Calculated properties

r²SCAN+rVV10 gives CO2 adsorbed on the clean m-HfO2(001) surface (coverage 0.95 per nm², intact) (remark: the surface is metastable, as it has a lower form) an E_ad (negative values indicate attraction to the surface) of -2.30 eV.
r²SCAN predicts that Fe on Ga's site next to interstitial N in wurtzite GaN (space group P63mc) (in its lowest form at each charge) (remark: not checked against measurements) has a transition level ε(+/0) measured from the VBM of 1.02 eV, a pressure derivative of the (+1/0) level position above the valence-band maximum of -6 meV/GPa and a pressure coefficient of the energy separation from the (+1/0) level up to the CBM of 41 meV/GPa.
r²SCAN+rVV10 on rev-vdW-DF2 geometries gives an ordered monolayer of the phosphonic acid C18H39O3P (R-PO(OH)2 → RPO3H* + ½ H2, R = octadecyl) on unfunctionalized TiN(100) (remark: not checked against measurements; a small difference, which magnifies errors) a grafting energy per additional molecule between grafting densities of 3.20 and 3.74 nm⁻² (negative = favourable) of -4.9 eV and a grafting energy per additional molecule between grafting densities of 3.74 and 4.48 nm⁻² (negative = favourable) of -5.5 eV.
HSE06 on r²SCAN geometries predicts that an O atom (bonded to 3 Ga; 3.62 Å from the defect) at an O vacancy (charge +2; the missing O was bonded to 3 Ga; nearest metals Ga at 1.4 Å, Ga at 2.0 Å, Ga at 2.3 Å, Ga at 2.7 Å and Ga at 3.3 Å) in am-Ga2O3 (remark: such values missed their lab check; a learned potential made the glass) has a C_Q (e²qQ/h) of ¹⁷O of 4.58 MHz.
HSE06 predicts that interstitial O near the interface of monoclinic ZrO2(001) on amorphous SiO2 (4.1 Å into the amorphous SiO2 from interface 1, bonded to 2 Si at charge 0, bonded to 2 Si at charge -2, Fermi level at the VBM of monoclinic ZrO2, against O2 molecules) (remark: one site in one model; the defect moves or rebonds away from this site; not checked against measurements) has a formation energy (q = 0) of 1.27 eV and a formation energy (q = -1) of 4.82 eV.
PBEsol on rescaled r²SCAN geometries predicts that P at a vacancy trap on the N sublattice of tantalum mononitride (space group P-6m2, no. 187) (P next to 6 Ta and 8 N) (remark: not checked against measurements; the small cell strains the interstitial, raising its energy) has an interstitial P–vacancy binding energy without zero-point correction (positive = attractive) of 8.92 eV and an energy released when the vacancy captures an interstitial P atom (positive if exothermic, with r²SCAN zero-point correction) of 8.91 eV.
rev-vdW-DF2 predicts that the elementary step Hf(CH3)* → Hf(CH2)* + H* on the Si-terminated (210) surface of HfSi (cell with b < c < a) (remark: this method missed its lab check) has an energy barrier for the surface reaction from the adsorbed initial state of 1.04 eV.
r²SCAN ΔSCF on r²SCAN+rVV10 geometries predicts that a surface Zn atom (bonded to 3 O, and to Cl of the adsorbate; 1.4 Å below the adsorbate-free surface's top heavy atom) beside reacted Cl2 (split into Cl (on Zn) and Cl (on O and Zn)) on hydroxylated wurtzite ZnO(0001) (5.6 bridging OH/nm²) (coverage 0.92 per nm²) (remark: its lab check passed, but had no case like this; the slab has an unscreened polarization field; the slab's own field lowers the top's lines by roughly 0.2 eV against the substrate's; other products may be lower) has a zinc 2p3/2 core-electron binding energy shift (ΔCEBE) from the same level in the substrate of 0.43 eV and an initial-state contribution to the substrate-referenced zinc 2p3/2 binding-energy shift of 0.36 eV.
RPBE on r²SCAN geometries gives silver impurity atoms dissolved in OsAl (space group Pm-3m, no. 221) (rich limits set by the pure elements or spontaneous vacancies, ignoring other compounds) (remark: the same calculation in r2SCAN missed its lab check; this route is in doubt) an equilibrium E_a for Os-vacancy-assisted diffusion from the ground-state site, Os-rich of 3.89 eV, a Q (V_Al mechanism, equilibrium, Os-rich, from the most stable site) of 6.55 eV, a Q (V_Os mechanism, equilibrium, Al-rich, from the most stable site) of 3.16 eV and an equilibrium E_a for Al-vacancy-assisted diffusion from the ground-state site, Al-rich of 8.72 eV.
ωB97X-D3(BJ) predicts that the gas-phase proton-transfer reaction Ta(CH3)3Cl2 + PH3 → Ta(CH3)2(PH2)Cl2 + CH4 has an entropy of reaction at 298 K and 1 bar of 1.8 J/(mol K) and a ΔZPE_rxn of 7.3 kJ/mol.
PBEsol + Landauer transport gives the Zn-decorated Σ5(001) twist GB in fcc-Ir (substituting for Ir, 1.35 solute atoms per nm²) (remark: the same calculation in r2SCAN missed its lab check on pure metals' clean boundaries; may not be converged) a change in specific resistance relative to the clean grain boundary of 0.082 fΩ m², a resistance–area product (RA) of 0.683 fΩ m², a mean electron reflectance of 58.2 % and a Landauer conductance divided by cross-sectional area of 0.8526 ×10¹⁵ S/m².
RPBE on rescaled r²SCAN geometries gives a free-standing 1.26 nm thick (100) film of Cu3Al (space group Pmmn) (with the a axis shorter than b, 6 atomic layers, 300 K, current along [001]) (remark: not checked against measurements) a ballistic conductance per unit width for a Fermi level shift of -0.2 eV of 12.7 G₀/nm, a ballistic conductance per unit width for a Fermi level shift of -0.1 eV of 12.9 G₀/nm, a ballistic conductance per unit width for a Fermi level shift of +0.1 eV of 13.7 G₀/nm and a ballistic conductance per unit width for a Fermi level shift of +0.2 eV of 13.8 G₀/nm.
r²SCAN predicts that an O atom (bonded to 2 In and 1 Zn; 3.12 Å from the defect) at an O vacancy (charge +2; the missing O was bonded to 2 In and 1 Zn; nearest metals Zn at 2.1 Å, In at 2.4 Å, In at 2.8 Å, Zn at 3.1 Å and Zn at 3.1 Å) in amorphous In-Ga-Zn oxide (In:Ga:Zn = 2:1:3) (remark: such values missed their lab check; a learned potential made the glass; includes a lasting rearrangement of the glass) has a C_Q (e²qQ/h) of ¹⁷O of 5.25 MHz and an electric field gradient asymmetry parameter of 0.40.
HSE06 predicts that a pair made of antisite silicon on the nitrogen sublattice and antisite silicon on the nitrogen sublattice in β-silicon nitride (space group P63/m, no. 176) (charge +1, spin 1/2, on the N site with 3 Si at a mean 1.73 Å and the N site with 3 Si at a mean 1.73 Å, about C3 symmetry, nucleus: N with 3 Si at 1.72 to 1.74 Å, 3.15 Å from the atom with the most spin, mean of 6 alike) (remark: this charge is never the stable one) has a nitrogen-14 hyperfine interaction tensor eigenvalue closest to zero of 0.93 MHz, a ¹⁴N principal hyperfine coupling constant (middle by magnitude) of 0.94 MHz, a largest-magnitude principal value of the ¹⁴N hyperfine tensor of 3.72 MHz and a core-polarization correction to the ¹⁴N Fermi-contact hyperfine coupling of -0.83 MHz.
harmonic transition-state theory on rev-vdW-DF2 gives the reaction CoCp2* → Co(Cp)* + (Cp)* on Co/Si-terminated CoSi(100) precovered with 14.1 Si per nm² (1.56 nm² cell) (remark: this method missed its lab check on clean surfaces' barriers; DFT didn't follow the whole path; may be too fast, as any rise to the separated fragments isn't counted) a log10(k_1/s⁻¹), forward step, T = 200 °C of -1.0, a log10(k_1/s⁻¹), forward step, T = 300 °C of 1.4, a log10(k_1/s⁻¹), forward step, T = 400 °C of 3.2 and a log10 γ at 300 °C, γ = reaction probability per gas-surface collision of -7.2.
r²SCAN gives an O atom (bonded to 1 Ga and 3 Zn; 3.16 Å from the defect) at an O vacancy (charge +2; the missing O was bonded to 1 Ga and 2 Zn; nearest metals Zn at 2.3 Å, Zn at 2.6 Å, Ga at 2.9 Å, Zn at 3.1 Å and Zn at 3.1 Å) in amorphous gallium zinc oxide with an atomic Ga:Zn ratio of 1:2 (remark: such values missed their lab check; a learned potential made the glass) a C_Q (e²qQ/h) of ¹⁷O of -3.35 MHz and an electric field gradient asymmetry parameter of 0.63.
PBEsol ΔSCF on HSE06 geometries gives an In atom (bonded to 5 O at 2.03 to 2.29 Å; 2.7 Å from the defect's centre; 1.3 Å into the amorphous InGaZnO4 from the interface) at an O vacancy (charge +2; 2.4 Å into the amorphous InGaZnO4 from the interface) in a stack of amorphous HfO2/amorphous InGaZnO4 heterostructure (remark: atoms' shifts narrowly missed their lab check; one small model of the interface; includes a wider rearrangement of the stack; atoms move off their sites) an In 3d BE shift (reference: mean peak position inside the amorphous InGaZnO4, defect absent) of 0.28 eV, an In 3d initial-state shift with respect to the average binding energy in the interior of the amorphous InGaZnO4 without the defect of 0.23 eV and a final-state relaxation component of the indium 3d photoemission shift from the average line inside the amorphous InGaZnO4 before the defect is introduced of 0.05 eV.
rev-vdW-DF2 gives SiHI2 adsorbed on Ni-terminated δ-Ni2Si(100) (axes b < a < c) precovered with 5.7 Cl per nm² (1.05 nm² cell) a net atoms-in-molecules (AIM) charge of the adsorbate of 0.23 e, a ΔΦ_ads of -0.63 eV and a highest-frequency harmonic mode of the adsorbate of 1600 1/cm.
optB88-vdW//rev-vdW-DF2 predicts that the reaction Ru(C6H6)(chd)* + O* → Ru(cyclo[CCHCHCHCHCH])(chd)* + OH* on Ru(10-15) precovered with 5.9 O per nm² (1.69 nm² cell, chd: 1,3-cyclohexadiene) (remark: the same calculation in rev-vdW-DF2 missed its lab check on clean surfaces' barriers; the layer rearranges into a higher form than its reference, and a lower one may exist; an adsorbate's ring lies on the surface, and has nearly left its metal; the search may have missed a lower arrangement of the layer) has a barrier height from the separately adsorbed reactants of 1.35 eV.
CCSD(T) with measured sublimation enthalpies and rev-vdW-DF2's formation energy of the solid gives the reaction TiBr4(g) + 3 SiH3CH3(g) → TiSi(s) + 2 SiBr2(g) + 3 H2(g) + 3 CH4(g), per TiBr4 consumed an enthalpy of reaction at 298 K of 1.93 eV.
PBE0-D3(BJ)/SMD//B3LYP-D4 gives the aqueous cleavage of the Si-O bond of Si(OSi(OH)3)2(OH)-OSi(OH)3 (a cluster model of SiO2) by water (helped by H3PO4) (3 further explicit waters, etchant at 1 mol/L, an alternative to the lowest path found, associative path) (remark: this method missed its lab check) a Gibbs free energy barrier at 25 °C (largest rise from the reactants or any preceding minimum) of 84.7 kJ/mol.
PBEsol + non-self-consistent spin-orbit coupling on rescaled r²SCAN geometries predicts that an unsupported 1.2-nm-thick nanosheet with (10-10) faces, made of niobium disilicide (space group P6222, no. 180) (17 atomic layers, both faces Si-terminated and cut 0.66 Å above the next Si layer) has a density of states at the Fermi level of 0.581 states/(eV atom).
r²SCAN ΔSCF predicts that a Zn atom (with a share of the trapped electrons; neighbours O at 1.97, 2.12 and 2.18 Å; nearest metal Zn at 2.46 Å; 1.78 Å from the defect) at an O vacancy holding one H (charge -1; as H on metal; the missing O was bonded to 4 Zn; nearest metals Zn at 1.6 Å, Zn at 1.8 Å, Zn at 2.1 Å, Zn at 2.3 Å and Zn at 3.1 Å) in amorphous gallium zinc oxide with an atomic Ga:Zn ratio of 1:5 (remark: not checked against measurements; a learned potential made the glass; it may ionize in a larger cell; metals trap two of the electrons, and in HSE06 such forms are almost never as stable as charge +1; without the cell's charged background, about 0.2 eV higher per unit of positive charge) has a Zn 2p BE shift vs. mean Zn BE of the defect-free film of 0.20 eV.
BEEF-vdW on rev-vdW-DF2 geometries predicts that an ordered monolayer of the aminosilane C22H49NSi (O-H* + R-SiMe2(NMe2) → O-SiMe2R* + HNMe2, R = octadecyl) on α-quartz SiO2(10-10) with 7.6 vicinal silanols per nm² (2.55 molecules per nm², 2 per cell) (remark: this kind of calculation missed its lab check; such changes were mostly too negative) has a change in work function after coating, taken as the vacuum-level step with band bending neglected of -1.18 eV.
rev-vdW-DF2 gives PH3 adsorbed on the Al-terminated Ni2Al3(10-11) surface (remark: this method missed its lab check on binding energies) an adsorption free energy in the harmonic approximation at 200 °C and 10 Pa of 0.37 eV, an adsorption free energy in the harmonic approximation at 300 °C and 10 Pa of 0.59 eV and an adsorption free energy in the harmonic approximation at 400 °C and 10 Pa of 0.80 eV.
TASK gives an ordinary As-As bond with 2 additional fluorine atoms close to the interface between an Al2O3 overlayer and As-terminated In0.5Ga0.5As(001) (1.2 Å into the In0.5Ga0.5As from interface 2, the lower As-terminated (001) face of In0.5Ga0.5As against Al2O3) (remark: one site in one model; shallow levels aren't counted; the passivant doesn't stay bonded at the defect; includes a wider rearrangement of the stack) a stable charge state at the VBM of In0.5Ga0.5As of -1 e and a most stable defect charge when the Fermi energy is at the bottom of the In0.5Ga0.5As conduction band of -2 e.
PBEsol ΔSCF on r²SCAN+rVV10 geometries gives a Ti atom (in C9H21O3Ti; bonded to 3 O, and to 3 O of the surface) of the adsorbed product of the step O-H* + Ti(OiPr)4 → O-Ti(OiPr)3* + iPrOH on chlorinated α-Al2O3(0001), with 5.1 terminal Cl and 5.1 bridging OH per nm² (coverage 0.73 per nm²) (remark: its lab check passed, but had no case like this; its calibration, in a metal, may not carry over; the product may have lower forms; less sure, as electrons probably drifted into a level that the hole pulls down; less sure for a transition metal in a compound) a Ti 2p3/2 BE (vs. E_vac of the adsorbate-free surface, one-point calibration to experiment) of 464.24 eV.
DLPNO-CCSD(T)/CBS//B3LYP-D4 plus ωB97M-V/SMD solvation gives splitting of Si(OH)3–CH3 (a cluster mimicking low-k organosilica) at the Si–C bond by HF2⁻ under aqueous conditions (1 further explicit water, etchant at 1 mol/L, associative path) (remark: this method missed its lab check; the change with temperature is unreliable; B3LYP-D4 and ωB97M-V disagree, so the saddle may be misplaced; with so few waters the barrier may be far off) a log10 of the pseudo-first-order Eyring rate constant per bond in s⁻¹ at 80 °C and 1 mol/L etchant of -11.1.
r²SCAN gives a substitutional bromine impurity at the oxygen site in ordered Hf0.5Zr0.5O2 (space group P21, no. 4) (an ordered alloy, on the 2a site with 2 Zr + 1 Hf + 1 O neighbours at a mean 2.21 Å) a number of unpaired electrons (q = +1) of 0.0 and a number of unpaired electrons (q = 0) of 1.
r²SCAN predicts that a Ga atom (bonded to 4 O; 3.48 Å from the defect) at an O vacancy with one H 3.0 Å away (charge +1; as H on metal; the missing O was bonded to 2 In and 2 Ga; the metals nearest to the vacant site are In at 2.2 Å, Ga at 2.4 Å, Ga at 2.4 Å, In at 2.8 Å and Ga at 3.4 Å) in amorphous indium gallium oxide with an atomic In:Ga ratio of 1:1 (remark: such values missed their lab check; a learned potential made the glass) has a C_Q(⁷¹Ga) of -14.5 MHz and an electric field gradient asymmetry parameter of 0.70.
r²SCAN predicts that a Zn atom (bonded to 4 O; 3.92 Å from the defect) at an O vacancy (charge 0; the missing O was bonded to 2 In, 1 Ga and 1 Zn; nearest metals Zn at 1.4 Å, In at 1.8 Å, In at 2.3 Å, Ga at 2.7 Å and Ga at 3.8 Å) in amorphous multicomponent oxide with In, Ga and Zn cations in a mole ratio of 2:3:1 (remark: not checked against measurements; a learned potential made the glass; with the core hole its sign may differ) has an initial-state Zn 1s core-level shift (CLS) from the mean Zn binding energy in the defect-free film of -0.02 eV and an initial-state contribution to the Zn 1s binding energy shift, referenced to the same atom with no defect present of -0.28 eV.
HSE06 on r²SCAN geometries predicts that ZnTe (space group F-43m) doped with In to 1.1×10²¹ cm⁻³ (6.25% substitution of Zn) (periodic array of neutral dopants, at the undoped r2SCAN+rVV10 lattice, no spin-orbit coupling) (remark: not checked against measurements; its carriers are neither clearly free nor bound) has a ΔE_VBM (doped minus undoped, host cores aligned) of 0.007 eV, a spectral weight retained by the valence band edge of 98 % and a fraction of the valence band edge state on indium of 0.8 %.